Calculated properties

r2SCAN gives Li₄Sm₃Ge₄ (lithium samarium germanide) (Immm, orthorhombic) a nearest-neighbour Ge–Ge distance of 2.51 Å, a nearest-neighbour Li–Li distance of 2.58 Å, a closest Li–Ge contact distance of 2.61 Å, a closest Sm–Ge contact distance of 3.05 Å and a closest Li–Sm contact distance of 3.09 Å.